First-principles data

According to r2SCAN with HSE06 band edges, Mg substituting for Bi (MgBi) in Bi2P4O13 (C2/c) (defect formation energy minimized over growth conditions) (remark: further charges may be stable) has a formation energy at the VBM for charge state 0 of 2.56 eV and a formation energy at the VBM for charge state -1 of 3.96 eV.
At the HSE06 level, CaZn2N2(10-11) (P-3m1) (Zn termination above N, from the bulk band edges) shows an ionization potential of 3.76 eV.
At the HSE06 level, a S–Li defect pair (SO–LiGa) in β-gallium(III) oxide (remark: Li_Ga–S_O(+4) has rearranged away from the named sites) shows a binding energy Eb for Fermi energy at mid-gap (> 0 is attractive) of 2.30 eV.
According to r2SCAN with HSE06 band edges, Tm substituting for Hg (TmHg) in AgCuHgGeS4 (I-4) (defect formation energy minimized over growth conditions) has a formation energy at the VBM for charge state +1 of 0.28 eV and a formation energy at the VBM for charge state 0 of 1.31 eV.
At the HSE06 level, N on Ga's site in InGaN2 (Pmc21) shows a charge-state transition level (+/0) referenced to the VBM of 1.08 eV and a charge-state transition level (+/0) under the CBM of 0.50 eV.
According to r2SCAN, the (110) surface of Ir5Sn7 (I4mm) (ending in half a plane of Sn over Sn) has a direction-averaged surface stress (tensile positive) of 1.2 N/m.
According to HSE06, an Y vacancy defect (VY) in cubic yttria (Ia-3) (remark: the host may rearrange around v_Y(+2); a lower state of v_Y(+2) may be missing; another spin is within 0.1 eV) has a net magnetic moment of the defect with charge +2 of 3 Bohr magnetons.
At the r2SCAN level, the (10-10) surface of SrPdAu4 (P-6m2) (ending in SrAu over Pd) shows a workfunction of 3.32 eV.
According to HSE06, Sr substituting for Ag (SrAg) in AgZn2AlS4 (I-42m) has a charge-state transition level (+/0) referenced to the VBM of 3.04 eV and a charge-state transition level (+/0) under the CBM of 0.04 eV.
At the RPA+ on r2SCAN's orbitals level, migration of the Ag interstitial in C (carbon) (diamond-cubic, 1+ charge state) (remark: r2SCAN's own value at that k-point differs by 0.38 eV from that with the cell's usual sampling, so the defect's levels disperse or its state differs) shows a ΔEm for three-dimensional migration of 3.57 eV.
At the r2SCAN+rVV10 with HSE06 band edges level, La substituting for Ba (LaBa) in BaSnS3 (Pnma) (remark: further charges may be stable) shows a N_unpaired (q = +1) of 0.00 and a N_unpaired (q = 0) of 1.
At the HSE06 level, a P–O defect pair (PSi–OC) in β-silicon carbide shows a binding energy Eb for O_C^{••} + P_Si^{•} -> (O_C–P_Si)^{•••} (> 0 is attractive) of -1.69 eV, a binding energy Eb for O_C^{•} + P_Si^{•} -> (O_C–P_Si)^{••} (> 0 is attractive) of -0.11 eV and a binding energy Eb for O_C^{×} + P_Si^{•} -> (O_C–P_Si)^{•} (> 0 is attractive) of 1.07 eV.
According to r2SCAN, Sc2CuAu3(100) (P4mm) (a half-occupied layer of ScCuAu termination above ScAu2) has an outward displacement of the outermost Sc atoms relative to the slab centre of -0.20 angstrom, an outward displacement of the outermost Cu atoms relative to the slab centre of -0.31 angstrom and an outward displacement of the outermost Au atoms relative to the slab centre of -0.07 angstrom.
According to r2SCAN+rVV10, MgInBr3(101) (Pnma) (Br termination above In) has an outward displacement of the outermost Br atoms relative to the slab centre of -0.12 angstrom.
At the r2SCAN+rVV10 with HSE06 band edges level, S on F's site in SnB2O3F2 (P31m) (remark: further charges may be stable) shows a 300 K emission peak width (FWHM) for capture of a CBM electron by the 0 charge state of 0.63 eV.
According to r2SCAN, Ru5Si3(010) (Pbam) (a half-occupied layer of RuSi termination above Ru) has an outward displacement of the outermost Ru atoms relative to the slab centre of -0.21 angstrom and an outward displacement of the outermost Si atoms relative to the slab centre of -0.14 angstrom.
According to r2SCAN, BaB4O7 (Pnma) has an E_hull of 0.0 meV per atom, an atomisation energy per atom of 6.70 eV/atom and a ρ of 4.55 g/cm3. As measured, BaB4O7 (monoclinic, P21/c) has a density of 3.57 g/cm³ (single crystal).
According to r2SCAN+rVV10, BaSr3Pd (Cmc21) has a shortest interlayer contact of 4.42 angstrom.
At the r2SCAN level, Y2NiPt3Ge4(112) (P-4m2) (PtGe termination above Y2NiPtGe2) shows a workfunction of 4.21 eV.
According to r2SCAN+rVV10, B1 barium selenide(210) (BaSe termination above BaSe) has a specific surface energy of 0.64 J/m^2.
At the r2SCAN+rVV10 level, Gd(OH)2I (P21/m) shows a ΔEf of -2.05 eV/atom.
At the r2SCAN level, the (010) surface of Ag2Mn3V3O12 (C2/c) (ending in Ag3O2 (out of Ag4O4) over 2 O) shows a workfunction of 4.13 eV.
According to r2SCAN, a random alloy of Zn0.933Pd0.067S (F-43m) has an alloy formation energy relative to the end members of 26.7 meV per atom, an Ω (regular solution model) of 0.859 eV per shared site, a net spin magnetic moment per atom of 0.03 Bohr magnetons per atom, a ρ of 4.26 g/cm3 and a departure of the cell volume from Vegard's law (positive if larger) of -0.2 %.
According to r2SCAN, a neutral Si vacancy defect (VSi) in Ca3Ir4Si4 (I-43m) (Si-rich) has a formation enthalpy of 3.57 eV.
According to r2SCAN, the (100) surface of TaW (Cm) (ending in 2 Ta over 2 W) has a workfunction of 4.10 eV.
According to HSE06, the (10-10) facet of majindeite (Mg2Mo3O8) (2 O termination above Mg2O2, from the bulk band edges) has an electron affinity of 3.87 eV.
According to r2SCAN+rVV10, Mg3BiSb(10-11) (P3m1) (Mg termination above Sb and, on the other side, Mg termination above Bi) has an average surface energy of the two slab faces of 0.49 J/m^2 and a half the trace of the mean surface stress tensor (tensile positive) of 0.8 N/m.
According to r2SCAN with HSE06 band edges, In on Si's site in CuInSiS4 (I-4) (in the growth that favours it most) (remark: further charges may be stable) has a formation energy at the VBM for charge state 0 of 1.33 eV and a formation energy at the VBM for charge state -1 of 1.96 eV.
At the r2SCAN+rVV10 with HSE06 band edges level, Zn on the Mg site (ZnMg) in Mg3ZnSe4 (P-43m) (defect formation energy minimized over growth conditions) shows a defect formation energy E^f for a mid-gap Fermi level of 0.02 eV.
According to r2SCAN+rVV10 with HSE06 band edges, an O vacancy defect (VO) in Te2O3F2 (P-1) (Wyckoff site 2i, x = 0.39, y = 0.15, z = 0.07) (remark: further charges may be stable) has a ZPL energy for hole capture by the -2 charge state of 2.92 eV, a reorganisation energy λ for hole capture by a centre of charge -2 of 1.09 eV, an average phonon energy for hole capture in charge state -2 of 42 meV, a lower limit on the Huang–Rhys factor for hole capture by a center of charge -2 of 26.0, a classical barrier for nonradiative hole capture in charge state -2 of 0.77 eV and an emission peak energy for radiative hole capture in charge state -2 of 1.83 eV.
At the HSE06 level, a Hf–C defect pair (HfIn–CO) in bixbyite indium(III) oxide shows a binding energy Eb for C_O^{••} + Hf_In^{•} + 3 e⁻ -> (C_O–Hf_In)^{×} (> 0 is attractive) of -0.28 eV.
At the HSE06 level, Gd3AlO6(110) (Cmc21) (O termination above Gd, O and Al, from the bulk band edges) shows an electron affinity of 0.16 eV.